scalar-relativistic r²SCAN run on an isolated pair of neutral Sc and Cr atoms, lowest electronic state found finished: energy of the highest occupied orbital at an internuclear distance of 0.5 Å = -2.57 eV, energy of the highest occupied orbital at an internuclear distance of 0.6 Å = -2.86 eV, energy of the highest occupied orbital at an internuclear distance of 0.7 Å = -3.03 eV, energy of the highest occupied orbital at an internuclear distance of 0.8 Å = -3.38 eV, energy of the highest occupied orbital at an internuclear distance of 0.9 Å = -5.45 eV, energy of the highest occupied orbital at an internuclear distance of 1 Å = -4.35 eV
PBEsol + transition-state theory with r²SCAN vibrations run on Al4Ca [#139], Ca-rich by 0.2 at.% (remark: the same calculation in r2SCAN missed its lab check on diffusion in compounds; a lower path may exist) finished: Ea(Al, ⊥ c, 300 °C) for net transport, non-tracer = 0.24 eV, log10[D_Al (cm² s⁻¹)] for net mass transport, not tracer diffusion, at 100 °C, ⊥ c = -7.4, log10[D_Al (cm² s⁻¹)] for net mass transport, not tracer diffusion, at 300 °C, ⊥ c = -6.3, log10[D_Al (cm² s⁻¹)] for net mass transport, not tracer diffusion, at 400 °C, ⊥ c = -6.0
G0W0 from r²SCAN + r²SCAN+rVV10 relaxation energies run on tungstenite (WS2) [#194], magnesium replacing tungsten (Mg(W)) (remark: a doubtful quasiparticle; not converged with the cell's size; not checked against measurements) finished: transition level ε(2−/−) measured from the VBM = 0.99 eV
r²SCAN+rVV10 run on hydroxylated monoclinic ZrO2(-111), with 4.5 bridging OH per nm², reaction C3H9OSi* + H2O → C3H10OSi + OH* at a full inhibitor layer of (dimethylamino)trimethylsilane (bound by SiMe3(NMe2) + H* → SiC3H9* + C2H7N; 3.0 per nm²), 1.33 nm² cell (remark: this method missed its lab check on layers' densities and losses) finished: reaction energy from the separated reactants to the adsorbed products = -0.13 eV, reaction energy including product desorption, relative to the separated reactants = 0.72 eV, energy cost of desorbing the volatile by-product = 0.84 eV